Q: What does r2SCAN+U give for Co3V2O8 (Cmc2_1)?
A: The mean on site force constant (Co) is 167 N/m, the mean on site force constant (V) is 722 N/m and the mean on site force constant (O) is 227 N/m.

Q: What does r2SCAN meta-GGA give for red ZnP2?
A: The mean on site force constant (Zn) is 117 N/m and the mean on site force constant (P) is 214 N/m.

Task: estimate the r2SCAN meta-GGA result for CoPS (Pbca).
Answer: mean on site force constant (Co) 292 N/m, mean on site force constant (P) 254 N/m and mean on site force constant (S) 228 N/m

Task: estimate the r2SCAN meta-GGA result for beta-Gd2B4O9.
Answer: mean on site force constant (Gd) 212 N/m, mean on site force constant (B) 533 N/m and mean on site force constant (O) 365 N/m

Q: What does r2SCAN meta-GGA give for CuAl2O4 (Cm)?
A: The mean on site force constant (Cu) is 182 N/m, the mean on site force constant (Al) is 315 N/m and the mean on site force constant (O) is 251 N/m.

Q: What does r2SCAN meta-GGA give for cubic K2SiF6 (Fm-3m)?
A: The mean on site force constant (K) is 37 N/m, the mean on site force constant (Si) is 653 N/m and the mean on site force constant (F) is 177 N/m.

Task: estimate the r2SCAN+rVV10 result for BiI3 (P-31m).
Answer: mean on site force constant (Bi) 90 N/m and mean on site force constant (I) 47 N/m

Q: What does r2SCAN+U give for betaII-Li2FeSiO4?
A: The mean on site force constant (Li) is 82 N/m, the mean on site force constant (Fe) is 177 N/m, the mean on site force constant (Si) is 722 N/m and the mean on site force constant (O) is 281 N/m.

Task: estimate the r2SCAN meta-GGA result for B2 PdCu (Pm-3m).
Answer: mean on site force constant (Pd) 137 N/m and mean on site force constant (Cu) 118 N/m

Task: estimate the r2SCAN+rVV10 result for ordered CdTe0.75S0.25 (Pmn2_1).
Answer: mean on site force constant (Cd) 80 N/m, mean on site force constant (Te) 106 N/m and mean on site force constant (S) 118 N/m

Task: estimate the r2SCAN+rVV10 result for Ag(AsF6)2 (P-1).
Answer: mean on site force constant (Ag) 192 N/m, mean on site force constant (As) 802 N/m and mean on site force constant (F) 191 N/m

Q: What does r2SCAN meta-GGA give for MgF2 (I4_1/amd)?
A: The mean on site force constant (Mg) is 204 N/m and the mean on site force constant (F) is 129 N/m.

Q: What does r2SCAN meta-GGA give for SrCuAs (P6_3/mmc)?
A: The mean on site force constant (Sr) is 72 N/m, the mean on site force constant (Cu) is 74 N/m and the mean on site force constant (As) is 113 N/m.

Task: estimate the r2SCAN meta-GGA result for Ca2PdNbO6 (P2_1/m).
Answer: mean on site force constant (Ca) 120 N/m, mean on site force constant (Pd) 345 N/m, mean on site force constant (Nb) 429 N/m and mean on site force constant (O) 179 N/m

Q: What does r2SCAN+rVV10 give for CsGdMnSe3 (Cmcm)?
A: The mean on site force constant (Cs) is 27 N/m, the mean on site force constant (Gd) is 120 N/m, the mean on site force constant (Mn) is 113 N/m and the mean on site force constant (Se) is 95 N/m.

Task: estimate the r2SCAN meta-GGA result for Ti2Cu (I4/mmm).
Answer: mean on site force constant (Ti) 153 N/m and mean on site force constant (Cu) 62 N/m

Q: What does r2SCAN meta-GGA give for ZnMnS2 (P3m1)?
A: The mean on site force constant (Zn) is 102 N/m, the mean on site force constant (Mn) is 119 N/m and the mean on site force constant (S) is 140 N/m.

Task: estimate the r2SCAN+rVV10 result for KCeS2 (R-3m).
Answer: mean on site force constant (K) 38 N/m, mean on site force constant (Ce) 132 N/m and mean on site force constant (S) 80 N/m

Q: What does r2SCAN+rVV10 give for ZrNBr (Pmmn)?
A: The mean on site force constant (Zr) is 301 N/m, the mean on site force constant (N) is 258 N/m and the mean on site force constant (Br) is 73 N/m.

Q: What does r2SCAN meta-GGA give for B19 MoIr?
A: The mean on site force constant (Mo) is 210 N/m and the mean on site force constant (Ir) is 251 N/m.

Task: estimate the r2SCAN meta-GGA result for ZnCrO4 (Cmcm).
Answer: mean on site force constant (Zn) 123 N/m, mean on site force constant (Cr) 974 N/m and mean on site force constant (O) 268 N/m

Q: What does r2SCAN meta-GGA give for FeB4 (Pnnm)?
A: The mean on site force constant (Fe) is 289 N/m and the mean on site force constant (B) is 263 N/m.

Q: What does r2SCAN meta-GGA give for hexagonal NiSe (P63/mmc)?
A: The mean on site force constant (Ni) is 90 N/m and the mean on site force constant (Se) is 118 N/m.

Q: What does r2SCAN meta-GGA give for Y3BiO7 (Cmcm)?
A: The mean on site force constant (Y) is 197 N/m, the mean on site force constant (Bi) is 525 N/m and the mean on site force constant (O) is 175 N/m.